First-principles data

| crystal | space group | theory | calculated energy band gap [eV] |
|---|---|---|---|
| tetragonal Au1 Lu1 Te2 | P-421m, tetragonal | HSE06 | 0.89 |